DFT results

We ran TASK on r²SCAN geometries on Si3Ge (space group P-4m2) in which Mn replaces 2.08% of the Si atoms (7.5×10²⁰ cm⁻³) (ordered alloy host, neutral periodic dopants, site surrounded by 2 Si and 2 Ge, undoped r2SCAN lattice kept, Wyckoff site symmetry mm2, no SOC) (remark: not checked against measurements; another form is close in energy, and other methods may prefer it; its carriers are neither clearly free nor bound; the valence band edge is ill-defined) and found that its mean energy of the minority-spin Mn d level in the conduction band relative to the VBM is 2.15 eV, its bottom of the Mn d level in the conduction band in the minority-spin channel, referenced to the valence band maximum is 1.56 eV, its highest energy of the minority-spin Mn d-like states in the conduction band above the top of the valence band is 3.22 eV, its filling of the minority-spin CB level with Mn d character is 0.0 % and its Mn-projected weight of the minority-spin Mn d level within the conduction band is 39 %.